huntite-type LaFe$_{3}$B$_{4}$O$_{12}$ by HSE06 (remark: not the ground state) -> max. atomic spin moment m$_{s}$ 4.285 μ_B